Computed values

formula & symmetry & case & functional & computed VBM–CBM gap [eV] \\
\hline
AuFeMn2O6 & R3, #146 & - & PBEsol & 0.00 \\
YScSn & I4/mmm, #139 & - & r2SCAN & 0.00 \\
Cd2CrO4 & I4/mmm, #139 & - & revPBE+U & 0.00 \\
spinel MnRh2O4 & - & +2.25% shear deformation between [001] and [110] & PBE & 0.68 \\